DFT results

formula  symmetry  system  method  remark  energy relative to the P-6m2 ordering with 33% unlike pairs [meV atom⁻¹]
ordered GaSe₀.₅S₀.₅  P3m1  ordering with P3m1 symmetry, 0% of pairs unlike  r2SCAN  doubtful: it includes the strain energy of another functional's geometry  0.140
ordered InSe₀.₅S₀.₅  P-3m1  ordering with P3m1 symmetry, 0% of pairs unlike  PBE+D3(BJ)  -  -0.732
TaAsCl  P-6m2  ordering with P-6m2 symmetry, 0% of pairs unlike  PBE  doubtful: it includes the strain energy of another functional's geometry  -51.19